Simulation summary

- Li2BaSiO4 (lithium barium orthosilicate) (space group I-42m, tetragonal), at the lattice parameters of Li2BaGeO4: DFT-r2SCAN directionally averaged hole effective mass (harmonic mean) 1.383 m_0
- CaPS3 (space group R-3, rhombohedral): MS0 directionally averaged hole effective mass (harmonic mean) 1.636 m_0